DFT results

- SiNbCN in P4/mmm: DFT (PBE) formation enthalpy 0.05 eV/atom
- NbMo3S7Se in P3m1: BLYP (remark: doubtful: it includes the strain energy of another functional's geometry) formation enthalpy -0.75 eV/atom
- Lu2ScInN4 in I-4m2: PET-MAD-S 1.6+D3(BJ) (machine-learned potential) formation enthalpy -1.67 eV/atom
- MgZnPt6O8 in Pm-3: MACE-MPA-0 (machine-learned potential) formation enthalpy -0.76 eV/atom
- Hf2CSi in Pmm2: DFT-LDA (remark: doubtful: it includes the strain energy of another functional's geometry) formation enthalpy -0.32 eV/atom
- HfMoS4, sheet: PET-OMAD-S (machine-learned potential) formation enthalpy -1.09 eV/atom
- LaScGaN3 in P3m1: DFT (PBE) formation enthalpy -0.89 eV/atom
- MgVPBr in P4/mmm: PET-OMat-S (machine-learned potential) formation enthalpy -0.32 eV/atom
- MnPtSb (manganese platinum antimonide) in P42/mmc: MACE-MPA-0 (machine-learned potential) formation enthalpy -0.27 eV/atom
- Ni3SnBi in P-6m2: DFT (PBE) formation enthalpy 0.02 eV/atom
- ScAuF4 (scandium gold fluoride) in R-3m: DFT (PBE) formation enthalpy -2.57 eV/atom
- Ba2AsTaO6 in Fm-3m: DFT (PBE) formation enthalpy -2.50 eV/atom
- GeSiCSn in Pmm2: DFT (PBEsol) formation enthalpy 0.42 eV/atom
- CoAgCu intermetallic in Imm2: DFT (PBEsol) formation enthalpy 0.36 eV/atom
- ordered Cd0.5Zn0.5Te in P3m1: PET-OMat-S (machine-learned potential) formation enthalpy -0.45 eV/atom
- CaInGe in P-62m: DFT-LDA (remark: doubtful: it includes the strain energy of another functional's geometry) formation enthalpy -0.50 eV/atom